Simulation summary

Li3Ag3Sn2 (space group Pmm2)
functional: DFT (r2SCAN)
remark: doubtful: it includes the strain energy of another functional's geometry
formation enthalpy: -0.24 eV atom⁻¹

TiRu3Al6 (space group Amm2), at 10 GPa
functional: DFT (PBE)
DOS within ~0.2 eV of E_F: 0.394 states/eV per atom

V2N (space group P42/mnm), at the lattice parameters of Ti2N
functional: DFT (PBE)
calculated VBM–CBM gap: 0.00 eV

CsAu3Se2 (space group P-3m1), at the lattice parameters of RbAu3Se2
functional: HSE06@PBE
calculated minimum direct band gap: 2.767 eV